compound & symmetry & case & functional & remark & result \\
\hline
HfO2 & - & recoiling O atom, monoclinic baddeleyite structure, axes a < b < c, β = 99°, bonded to 4 Hf, 192-atom cell at 0 K, kicked along [0.99 -1 -0.94], 71° from pointing at a bonded neighbour, on a line that passes 0.1 Å from the O atom 3.6 Å ahead & r2SCAN molecular dynamics & may be off, as a trajectory didn't conserve energy well & farthest excursion of the struck atom (after a recoil of 13.1 eV) 2.75 Å; farthest excursion of the struck atom (after a recoil of 14.3 eV) 3.71 Å \\
hydroxylated β-Ga2O3(010) at a terminal OH coverage of 5.8 nm⁻² and a bridging OH coverage of 5.8 nm⁻² & - & O atom (in GaHO; bonded to H and Ga) of the adsorbed product of the step (O)2GaEt* + H2O → (O)2Ga(OH)* + C2H6 (earlier: GaEt3 binds at O-H and loses Et as C2H6, then the grafted group loses Et as C2H6 to another O-H), coverage = 0.73/nm2 & HSE06 ΔSCF on r2SCAN+rVV10 geometries & not checked against measurements; the product may have lower forms & core-level O 1s binding-energy shift (relative to O bonded to 2 H in gaseous H2O) -3.76 eV \\
reaction Al(EtCp)Cl2* → AlCl2* + (EtCp)* on Al-terminated RuAl(100) & - & - & rev-vdW-DF2 & this method missed its lab check & activation barrier from the adsorbed reactant 0.97 eV; energy of the transition state relative to the gas-phase reactant -1.52 eV \\
OH-terminated amorphous TiO2 (4.1 OH nm⁻²) & - & reaction O-H* + HfCl4 → O-HfCl3* + HCl at a full inhibitor layer of butylphosphonic acid (bound by BuPO3H2 + OH* → PC4H10O3* + H2O; 3.4 per nm²), less one molecule per cell,, surface cell area 1.46 nm², p = 10 Pa & transition-state theory on ωB97M-V//r2SCAN+rVV10 & not checked against measurements; from a constrained structure, not a true saddle; one patch of a glass that a learned potential made; the products lie above the transition state; the reference layer relaxed to a lower form; with estimated vibrations & log10 of the net rate per site in s⁻¹, ignoring competing reactions (150 °C) -15.9; log10 of the net rate per site in s⁻¹, ignoring competing reactions (250 °C) -10.0; log10 of the net rate per site in s⁻¹, ignoring competing reactions (350 °C) -7.3 \\
gas-phase ion-pair formation e⁻ + HfCl4(NHMe2) → HfCl4⁻ + HNMe2⁺ + e⁻ & - & - & PBE0-D3(BJ)//ωB97X-D3(BJ) & not checked against measurements & thermochemical threshold energy at 0 K 8.01 eV \\
gas-phase electron-impact dissociative ionization POF3 + e⁻ → F⁺ + POF2 + 2e⁻ & - & - & r2SCAN-D4//ωB97X-D3(BJ) & not checked against measurements & thermochemical threshold energy at 0 K 23.40 eV \\
CH2CHCH2* on O-precovered Ir(211), 3.7 O nm⁻² & - & lateral cell area: 1.09 nm² & RPBE//rev-vdW-DF2 & the same calculation in rev-vdW-DF2 missed its lab check on clean surfaces & formation energy (against CH4(g) and H2(g)) 3.08 eV; change in adsorption energy from the clean surface (positive if weaker) 1.21 eV \\
the gas-phase dissociative ionization e⁻ + RuO2F2 → RuOF2 + O⁺ + 2 e⁻ & - & - & r2SCAN-D4//ωB97X-D3(BJ) & not checked against measurements & thermochemical threshold energy at 0 K 17.87 eV \\
ZrF4 adsorbed on hydroxylated α-Al2O3(0001), with 15.3 bridging OH per nm² & - & coverage 0.73 per nm², intact & r2SCAN+rVV10 & - & net Bader charge on the adsorbate -0.15 e; vacuum level shift on adsorption 1.79 eV \\
(10-10) face of AlN whose topmost Al atoms each carry one NH2 and whose topmost N atoms each carry one H & - & gain peak (mostly the antisymmetric deformation of CH3 bonded to C) in the infrared difference spectrum (after less before, reacting groups only, field normal to the surface, 20 cm-1 line width) of the step N-H* + Hf(NEtMe)4 → N-Hf(NEtMe)3* + HNEtMe, A_cell = 0.9 nm² & r2SCAN+rVV10 & noisy force constants; the product may have lower forms & harmonic wavenumber 1471 cm-1 \\
electron-impact cracking of InF2I gas to InFI⁺ + F + 2e⁻ & - & - & r2SCAN-D4//ωB97X-D3(BJ) & not checked against measurements & thermochemical threshold energy at 0 K 12.49 eV \\
zincblende SiGe & F-43m, No. 216 & V_Si-H_i pair, an ordered alloy, charge 0, spin 1/2, about Cs symmetry, nucleus: Si with 4 Ge at 2.39 to 2.42 Å, 5.96 Å from the atom with the most spin, mean of 2 alike & hybrid DFT (HSE06) & - & net spin on the atom (in its Voronoi cell) 0.027 electrons; net s spin on the atom (in its PAW sphere) 0.002 electrons; net p spin on the atom (in its PAW sphere) 0.011 electrons \\
Ni3Ti-type HfPd3 & - & DFT-r2SCAN optimised crystal structure & LAK + Boltzmann transport with a constant mean free path & not checked against measurements & transverse orbital magnetoresistance Δρ/ρ (averaged over three axes, with field times mean free path at 100 T nm) 0.82 %; transverse orbital magnetoresistance Δρ/ρ (averaged over three axes, with field times mean free path at 1000 T nm) 36 %; longitudinal orbital magnetoresistance Δρ/ρ (averaged over three axes, with field times mean free path at 100 T nm) 0.14 %; longitudinal orbital magnetoresistance Δρ/ρ (averaged over three axes, with field times mean free path at 1000 T nm) 3.7 % \\
K3Hg11 & Immm, No. 71 & r²SCAN geometry, a < b < c setting & r2SCAN + Boltzmann transport with a constant mean free path & this method missed its lab check; the mean Hall coefficient's sign depends on the scattering that is assumed; the bands' parts of the mean Hall coefficient nearly cancel, so unequal scattering could change even its sign & ordinary weak-field Hall coefficient at 295 K (negative if electron-like) (field along a) -6.14 ×10⁻¹⁰ m³/C; ordinary weak-field Hall coefficient at 295 K (negative if electron-like) (field along b) 7.16 ×10⁻¹⁰ m³/C; ordinary weak-field Hall coefficient at 295 K (negative if electron-like) (field along c) 2.68 ×10⁻¹⁰ m³/C; ordinary weak-field Hall coefficient at 295 K (negative if electron-like) (averaged over directions) 1.24 ×10⁻¹⁰ m³/C \\
Al(N(CH3)2)(CH3) adsorbed on Al-terminated Al3Ti(110) & - & - & r2SCAN+rVV10//rev-vdW-DF2 & the same calculation in rev-vdW-DF2 missed its lab check & formation energy (against Al(s), CH4(g), NH3(g) and H2(g)) 0.70 eV \\
gas-phase reaction GaH2(vinyl) → GaH3 + C2H2 & - & - & ωB97M(2)//PBE0-D3(BJ) & not checked against measurements & reaction enthalpy at 298 K 169.4 kJ/mol \\
cleavage of the Si–O bond by aqueous OH⁻ in the Si(OH)2F-OSiH3 cluster model of SiO2 & - & 1 further explicit water, etchant at 1 mol/L, associative path & ωB97M-V/SMD//B3LYP-D4 & this method missed its lab check; with so few waters the separated reactants lie too high, so the etchant seems too reactive & Gibbs energy of the reactant complex relative to the separated reactants (25 °C) -43.1 kJ/mol; Gibbs energy of the first transition state relative to the separated reactants (Si-O forms and H transfer, 25 °C) 5.2 kJ/mol; Gibbs energy of the intermediate relative to the separated reactants (adduct, 25 °C) -56.1 kJ/mol; Gibbs energy of the second transition state relative to the separated reactants (Si-O breaks, 25 °C) -18.0 kJ/mol; Gibbs energy of the product complex relative to the separated reactants (25 °C) -38.8 kJ/mol \\
a bilayer of WSSe (Se-W-S from the bottom) on WSSe (S-W-Se from the bottom) in AbA BaB stacking & - & sites lettered from the bottom, anions in capitals & rev-vdW-DF2 & not checked against measurements & interlayer shear mode of rigid layers 17.3 cm-1; interlayer breathing mode of rigid layers 28.3 cm-1 \\
gas-phase dissociative ionization e⁻ + Ni(EtCp)(OH) → Ni(EtCp)⁺ + OH + 2 e⁻ & - & - & B2GP-PLYP-D3(BJ)//ωB97X-D3(BJ) & not checked against measurements; a ground state's spin is unsure & thermochemical threshold energy at 0 K 10.75 eV \\
gaseous Me-amd & - & name: the neutral radical of the N,N'-dimethylacetamidinato ligand & binary-encounter-Bethe (BEB) theory on Hartree-Fock orbitals with an ωB97M-V threshold & not checked against measurements & electron energy at the peak of the ionization cross section 80 eV \\
fluorinated monoclinic ZrO2(-111) surface at a F coverage of 18.0 nm⁻² & - & ligand transfer F* + GaCl3 → Cl* + GaFCl2, which hands Cl to a top Zr atom (originally bonded to 5 F and 3 O), A = 1.33 nm² per surface cell & transition-state theory on ωB97M-V//r2SCAN+rVV10 & r2SCAN+rVV10 missed its lab check on barriers; a higher saddle may lie on the way; a lower path may exist; other bonds change too; the barrier may be largely the molecule's release from another site; the products lie above the transition state; the starting site has a lower form; the surface is metastable, as it has a lower form & log10 of the rate of crossing the barrier in s⁻¹ (from the gas at 1 Torr, per free site, 150 °C) 3.1; log10 of the rate of crossing the barrier in s⁻¹ (from the gas at 1 Torr, per free site, 250 °C) 2.7; log10 of the rate of crossing the barrier in s⁻¹ (from the gas at 1 Torr, per free site, 350 °C) 2.3; log10 of the rate constant of crossing the barrier in s⁻¹ (from the adsorbed state, 150 °C) 3.8; log10 of the rate constant of crossing the barrier in s⁻¹ (from the adsorbed state, 250 °C) 5.5; log10 of the rate constant of crossing the barrier in s⁻¹ (from the adsorbed state, 350 °C) 6.6 \\
short-circuited Mo(110)/Hf0.5Zr0.5O2(001)/Mo(110) capacitor with a polar Pca2_1 film & - & 8 cation planes thick, ordered alloy, bcc Mo strained to fit the film, abrupt single-domain model, polarization counted from cubic fluorite, with Al in place of all the outermost cations and 1/2 O removed for each outermost cation at its top interface & TASK on r2SCAN+rVV10 geometries & not checked against measurements & difference between the polarities in the two interfaces' mean electron barrier (polarized up minus down) -0.92 eV \\
aqueous conversion of [Pb(NH3)2(H2O)2]²⁺ (distorted seesaw, singlet) to [Pb(NH3)2(H2O)]²⁺ (trigonal pyramidal, singlet) & - & balanced with H2O(l) & LC-ωPBE-D3(BJ)/SMD//B3LYP-D4 with no outer waters & not checked against measurements & standard Gibbs energy change at 25 °C 0.2 kJ/mol \\
amorphous In2O3 & - & O atom (bonded to 3 In; 3.60 Å from the defect) at an O vacancy holding two H (charge 0; as two H on metals; the missing O was bonded to 4 In; nearest metals In at 2.1 Å, In at 2.4 Å, In at 2.7 Å, In at 2.8 Å and In at 3.5 Å) & HSE06 on r2SCAN geometries & such values missed their lab check; a learned potential made the glass; includes a lasting rearrangement of the glass & quadrupole coupling C_Q of ¹⁷O 6.11 MHz \\